DFT results

calcium metaplumbate (space group Pnma), (100) slab, t$_{film}$ = 11.8 Å by hybrid DFT (HSE06) -> surface energy γ 1.01 J/m2
LaPd7 (space group Fm-3m) by hybrid DFT (HSE06) -> near-Fermi-level density of states (DOS, window half-width ≈ 0.4 eV) 0.685 states/eV per atom
LiSrBO$_{3}$ (space group P2$_{1}$/c), La dopant on a Sr site, on 1 of 4 sublattice sites by mBJ -> cell spin magnetic moment 1 Bohr magnetons, maximum local spin moment 0.150 Bohr magnetons
BaSrRu2O6 (space group I-42m), (100) surface, 8.3 Å film by MACE-MPA-0 (machine-learned potential) -> surface energy γ 0.99 J/m2
CaHgSn (space group P6$_{3}$mc), (10$\bar{1}$0) slab, t$_{film}$ = 16.6 Å by DFT (LDA) -> near-Fermi-level density of states (DOS, window half-width ≈ 0.2 eV) 0.343 states/eV per atom
BaNiSi (space group P4/nmm), (100) slab, t$_{film}$ = 8.0 Å by DFT (r2SCAN) -> surface energy γ 0.79 J/m2
Au$_{4}$GeBi$_{2}$ (space group P2$_{1}$/m), (110) slab, t$_{film}$ = 9.0 Å by DFT (PBEsol) -> average nearest-neighbor distance ⟨d$_{NN}$⟩ 2.699 Å, slab thickness d between the centres of the outermost atoms 7.518 Å, closest atom–atom distance 2.596 Å
Zr$_{2}$AlSi$_{2}$ (space group C2/c), (010) slab, t$_{film}$ = 7.8 Å by optB88-vdW -> near-Fermi-level density of states (DOS, window half-width ≈ 0.2 eV) 0.532 states/eV per atom